Computed values

[transition-state theory with Eckart tunneling on PBE0-D3(BJ)//ωB97X-D3(BJ)] the gas-phase protolysis MgCp2 + HCl → MgCpCl + CpH (remark: the same calculation in ωB97M-V missed its lab check on rates; a lower saddle may exist): log10 of the high-pressure-limit rate constant (cm³ molecule⁻¹ s⁻¹) at 100 °C = -14.5, log10 of the high-pressure-limit rate constant (cm³ molecule⁻¹ s⁻¹) at 200 °C = -14.0, log10 of the high-pressure-limit rate constant (cm³ molecule⁻¹ s⁻¹) at 300 °C = -13.7, log10 of the high-pressure-limit rate constant (cm³ molecule⁻¹ s⁻¹) at 400 °C = -13.4